Simulation summary

DFT (r2SCAN) run on silicon (space group No. 227), struck Si lattice atom, E_PKA = 11.9 eV, single run, coordination 4 Si, 144-atom box, 0 K, recoil angle ≈3° to [311] and 32° to a PKA-to-neighbor bond vector, impact parameter b = 1.2 Å for Si 2.0 Å ahead (remark: not checked against measurements) finished: highest potential energy of any trajectory frame, referenced to the ideal crystal = 10.73 eV